Calculated properties

AsIn2Y5 (space group Amm2) / DFT-r2SCAN / root-mean-square Fermi speed ⟨v_F²⟩^(1/2): 1.50 10⁵ m/s
Al7Ga2V3 (space group I4/mmm) / DFT-r2SCAN / root-mean-square Fermi speed ⟨v_F²⟩^(1/2): 1.76 10⁵ m/s
PtSiTi (space group Pnma) / DFT-r2SCAN / root-mean-square Fermi speed ⟨v_F²⟩^(1/2): 2.28 10⁵ m/s
La5Sn3 (space group I4/mcm) / DFT-r2SCAN / root-mean-square Fermi speed ⟨v_F²⟩^(1/2): 2.25 10⁵ m/s / ω_p,mid/ω_p,min: 1.0
CuSi2Zr (space group P4/nmm) / DFT-r2SCAN / root-mean-square Fermi speed ⟨v_F²⟩^(1/2): 5.43 10⁵ m/s
B4CoMo2 (space group Immm) / DFT-r2SCAN / root-mean-square Fermi speed ⟨v_F²⟩^(1/2): 3.30 10⁵ m/s
AsNaNi (space group P4/nmm) / DFT-r2SCAN / root-mean-square Fermi speed ⟨v_F²⟩^(1/2): 4.48 10⁵ m/s / ω_p,mid/ω_p,min: 2.3
CuScSn (space group F-43m) / DFT-r2SCAN / root-mean-square Fermi speed ⟨v_F²⟩^(1/2): 3.35 10⁵ m/s